DFT (r2SCAN) predicts that rutile PtO2 (P42/mnm) (no spin) has an energy of formation of -0.6 eV/atom. As measured, PtO2 (phase not stated) has a formation enthalpy of -134 kJ/mol, or -0.464 eV/atom (298 K).

DFT (r2SCAN) gives AgLaAs2 (Pnma) an energy of formation of -1.0 eV/atom.

DFT (PBE) predicts that RbIO4 (I41/a) has an energy of formation of -0.7 eV/atom.

DFT (r2SCAN) gives TlLuMg2O5 (P63/mmc) an energy of formation of -2.4 eV/atom.

DFT (r2SCAN) predicts that YF3 (P63/mmc) has an energy of formation of -4.4 eV/atom. Experimentally, YF3 (Pnma) has a formation enthalpy of -1718.8 kJ/mol (298 K).

DFT (r2SCAN) gives WO3 (P6) an energy of formation of -2.3 eV/atom. When WO3 (monoclinic, P21/c) is measured, the formation enthalpy is -842.7 kJ/mol (298 K).

HSE06+D3 predicts that LaI3 (P63/mmc) has an energy of formation of -1.6 eV/atom. Experiment gives LaI3 (Cmcm) a formation enthalpy of -666.93 kJ/mol, or -1.7281 eV/atom (298 K).

DFT (PBE) gives B2 ThSb an energy of formation of -0.8 eV/atom.

DFT (r2SCAN) predicts that HgMgSiTe4 (I-4) (no spin) has an energy of formation of -0.4 eV/atom.

DFT (r2SCAN) gives Cr5NaSe8 (C2/m) an energy of formation of -0.9 eV/atom.

DFT (r2SCAN) gives AlGaYb (P63/mmc) an energy of formation of -0.5 eV/atom.

DFT (PBE) predicts that PbGeTeS (Pmn21) has an energy of formation of -0.3 eV/atom.

DFT (r2SCAN) gives Ni8MoW (P4/m) an energy of formation of 0.0 eV/atom.

r2SCAN+rVV10 gives Bi2ZnTiO6 (I4mm) an energy of formation of -2.0 eV/atom.

DFT (r2SCAN) gives InAgMg (F-43m) an energy of formation of -0.1 eV/atom.

DFT (r2SCAN) gives InZn2Pt (Cmcm) an energy of formation of -0.4 eV/atom.